DFT results

HSE06-D3//r²SCAN+rVV10 predicts that bis(1-dimethylamino-2-methyl-2-propoxo)nickel adsorbed on α-cristobalite SiO2(101) with 4.9 single silanols per nm² (0.61 intact molecules per nm²) (remark: the same calculation in r2SCAN+rVV10 missed its lab check) has an adsorbate binding energy E_b (more negative = stronger binding) of -1.87 eV.